* rutile SnO2 in P42/mnm, complex formed by an O vacancy defect and Ta incorporated on the Sn sublattice (Vac_O–Ta_Sn): HSE complex binding energy for Fermi energy at the valence band edge (positive if bound) -0.77 eV, complex binding energy for Fermi energy at mid-gap (positive if bound) -0.77 eV, complex binding energy for Fermi energy at the conduction band edge (positive if bound) -0.41 eV, complex binding energy for neutral defects (positive if bound) -0.41 eV
* ordered Ga0.5Al1.5O3 in P-1, Mg incorporated on the Ga sublattice (Mg_Ga): r²SCAN with HSE06 band edges (remark: further charges may be stable) ZPL energy for electron capture by the 0 charge state 4.08 eV, Franck–Condon shift for electron capture at charge 0 1.31 eV, mean energy of the phonons coupled to electron capture by a center of charge 0 73 meV, Huang–Rhys factor (lower bound) for electron capture in the 0 charge state 18.0, classical barrier for nonradiative electron capture in the 0 charge state 1.46 eV, PL peak position for radiative electron capture by the 0 charge state 2.76 eV
* defect chalcopyrite Al2ZnTe4, vanadium incorporated on the Zn sublattice: HSE (+/0) charge transition level above the VBM 0.58 eV, (+/0) charge transition level below the CBM 1.86 eV, (0/-) charge transition level above the VBM 2.20 eV, (0/-) charge transition level below the CBM 0.24 eV
* garnet Al5Y3O12, interstitial C (C_i) diffusion, 2- charge state: RPA+ on r²SCAN's orbitals (remark: this method missed its lab check) migration energy for three-dimensional diffusion 1.41 eV
* stannite-type CdCu2SiTe4, Cu vacancy diffusion, ion charge: 1, path: the easiest that leads in all three directions: r²SCAN+rVV10 on a learned potential's paths activation energy for migration in all three dimensions 1.00 eV
* CaC2O4 in Pmna, N incorporated on the O sublattice (N_O), 8i site at (0.18, 0.05, 0.39), under the growth conditions most favorable for the defect: r²SCAN with HSE06 band edges formation energy for E_F in the middle of the band gap 3.13 eV
* FeBi4S7 (31-1) in C2/m, S termination above Bi: r²SCAN tensile surface stress τ averaged over in-plane directions -0.1 N/m
* Magnéli phase V5O9 (10-1), O termination above O, O, O, 2 V and O: r²SCAN surface energy γ 1.2 J/m^2
* AgIn0.625Ga0.375Se2 in I-42d, substitutionally disordered alloy: r²SCAN+rVV10 mixing energy per atom (ΔE_mix) 2.7 meV per atom, interaction parameter of mixing Ω_mix 0.047 eV per shared site, volumetric mass density 5.73 g cm⁻³, relative excess volume V^E/V_Vegard -0.1 %
* orthorhombic Ni2Si, single tin impurity atom: r²SCAN (remark: it replaces Si) solution energy at the solubility limit 0.95 eV, volume change 9.2 Å³ per solute atom
* ScLaSb (103) in I4/mmm, Sc termination above Sb and, on the other side, Sb termination above La: r²SCAN+rVV10 γ_avg 1.19 J/m^2, half the trace of the mean surface stress tensor (tensile positive) 1.0 N/m
* C15H10AgN5O4 (001) in P21, H (out of CH) termination above H, C, C (out of CH) and H: r²SCAN+rVV10 surface energy γ 0.1 J/m^2